[PET-MAD-S 1.6 (machine-learned potential)] monoclinic Si₄TiW [No. 12] (remark: without LO-TO splitting): maximum zone-center phonon frequency (no LO-TO splitting) = 389 cm-1